DFT results

MoTe6V2 in C2/m, -0.75% [010] uniaxial strain / HISS (remark: doubtful) / DOS within ~0.2 eV of EF 0.191 states/eV per atom